{"formula": "alpha-Al₂O₃", "case": "Te_O center, defect charge of 0", "xc": "r2SCAN meta-GGA", "remark": "such values missed their lab check, which had only other elements", "initial-state contribution to the Al 2p XPS binding-energy shift from the pristine crystal, averaged over 2 atoms 2.3 Å from the defect centre [eV]": -0.21, "initial-state contribution to the Al 2p XPS binding-energy shift from the pristine crystal, averaged over 2 atoms 2.4 Å from the defect centre [eV]": -0.23, "initial-state contribution to the Al 2p XPS binding-energy shift from the pristine crystal, averaged over 2 atoms 4.5 Å from the defect centre [eV]": -0.26}